Compound	Space group	Case	Theory	Remark	Result
orthorhombic dimagnesium tricarbide (Mg<sub>2</sub>C<sub>3</sub>)	Pnnm, no. 58	-	r²SCAN	-	Fröhlich polaron binding energy E<sub>p</sub> (hole) 134 meV; large-polaron binding energy for electrons 82 meV
tetragonal NdPt<sub>3</sub>B	P4mm, no. 99	electrons	r2SCAN + spin-orbit coupling	The undoped crystal's own electrons and holes change the coefficient by 10 μV/K or more up to 10²⁰ per cm³ at 300 K, up to 10²¹ at 600 K and up to 10²¹ at 900 K, and the second set's often at heavier doping and lower temperature too. Those values hang on the overlap, and on giving electrons and holes the same relaxation time. r2SCAN can close a real gap. In the DFT code and without spin-orbit coupling, HSE06 gives these bands no gap	Seebeck coefficient α for a doping density of 1e+18/cm³ at room temperature -2 μV K⁻¹; Seebeck coefficient α for a doping density of 1e+19/cm³ at room temperature -2 μV K⁻¹; Seebeck coefficient α for a doping density of 1e+20/cm³ at room temperature -2 μV K⁻¹; Seebeck coefficient α for a doping density of 1e+21/cm³ at room temperature -3 μV K⁻¹
μ-Ta<sub>7</sub>Fe<sub>6</sub>	-	-	r²SCAN	-	S<sub>11</sub> + S<sub>12</sub> at 0 K 2.44 1/TPa; 0 K compliance matrix element S<sub>13</sub> -0.86 1/TPa; 0 K compliance matrix element S<sub>33</sub> 3.62 1/TPa
rhombohedral CoTiF<sub>6</sub>	R-3, no. 148	600 K	r2SCAN+U	-	κ<sub>ph</sub> ∥ a 2.1 W m-1 K-1; lattice thermal conductivity along the b axis 2.1 W m-1 K-1; LTC along the c-axis 2.7 W m-1 K-1
cubic double perovskite strontium aluminum tantalate	-	-	r²SCAN	-	nearest-neighbour bond length d(Al–O) 1.91 Å; nearest-neighbour bond length d(Ta–O) 1.98 Å; nearest-neighbour bond length d(Sr–O) 2.75 Å
triclinic Ag<sub>3</sub>Cu<sub>3</sub>P<sub>2</sub>S<sub>8</sub>	P1, no. 1	electrons	HSE06 + spin-orbit coupling	-	Seebeck coefficient α for a doping density of 1e+18/cm³ at 600 K -422 μV K⁻¹; Seebeck coefficient α for a doping density of 1e+19/cm³ at 600 K -233 μV K⁻¹; Seebeck coefficient α for a doping density of 1e+20/cm³ at 600 K -110 μV K⁻¹; Seebeck coefficient α for a doping density of 1e+21/cm³ at 600 K -81 μV K⁻¹
tetragonal MgSnSb<sub>2</sub>	I-42d, no. 122	-	r2SCAN and r2SCAN+rVV10	-	n (E ⊥ c) 3.408; n<sub>c</sub> 3.525
tetragonal Ti<sub>3</sub>Pt<sub>4</sub>Bi<sub>2</sub>Sb<sub>2</sub>	I-42m, no. 121	-	r²SCAN	-	1D u<sub>rms</sub>(Ti) at 0 K 0.041 Å; 1D u<sub>rms</sub>(Pt) at 0 K 0.030 Å; 1D u<sub>rms</sub>(Bi) at 0 K 0.031 Å; 1D u<sub>rms</sub>(Sb) at 0 K 0.033 Å
NiBSe3	C2/m	at 300 K	r2SCAN+rVV10	-	cutoff frequency for 50% of the phonon heat transport in 100 nm grains 72 cm⁻¹; cutoff frequency for 90% of the phonon heat transport in 100 nm grains 145 cm⁻¹
orthorhombic Dy<sub>2</sub>OS<sub>2</sub>	Pnma, no. 62	600 K	r²SCAN	-	median group velocity of heat-carrying phonons along the direction of highest thermal conductivity 1.8 km/s; median lifetime of heat-carrying phonons along the direction of highest thermal conductivity 4.6 ps
MgCd2Se2S	Cmc21	-	r2SCAN+rVV10	-	nearest-neighbour bond length d(Mg–S) 2.44 Å; nearest-neighbour bond length d(Cd–S) 2.54 Å; nearest-neighbour bond length d(Mg–Se) 2.56 Å
rhombohedral lunar caustic (AgNO<sub>3</sub>)	R3c, no. 161	-	r²SCAN	-	largest electro-optic tensor element r<sub>ij</sub> 8.58 pm/V; maximum electro-optic figure of merit n³r 64.1 pm/V; highest n³r normalized by the relative permittivity in the field direction 8.56 pm/V
LaMo3(BO3)4	R32	at 600 K	r2SCAN+U	-	third-order force as a percentage of the second-order force for classical thermal displacements 19; percent of heat-carrying phonon scattering due to four-phonon processes 39; 100 × κ<sub>C</sub>/(κ<sub>P</sub> + κ<sub>C</sub>) 38
ErBi2O4Br	P4/mmm	at 300 K	r²SCAN	-	median group velocity of heat-carrying phonons along the direction of highest thermal conductivity 1.9 km/s; median lifetime of heat-carrying phonons along the direction of highest thermal conductivity 15 ps
orthorhombic Ca(SCN)<sub>2</sub>·2H<sub>2</sub>O	Pnma, no. 62	electrons	r2SCAN + spin-orbit coupling	-	Seebeck coefficient α for a doping density of 1e+18/cm³ at room temperature -662 μV K⁻¹; Seebeck coefficient α for a doping density of 1e+19/cm³ at room temperature -464 μV K⁻¹; Seebeck coefficient α for a doping density of 1e+20/cm³ at room temperature -271 μV K⁻¹; Seebeck coefficient α for a doping density of 1e+21/cm³ at room temperature -112 μV K⁻¹
Ba2Sn3O8	C2/m	-	r²SCAN	-	averaged Ba self-IFC 114 N/m; averaged Sn self-IFC 403 N/m; averaged O self-IFC 184 N/m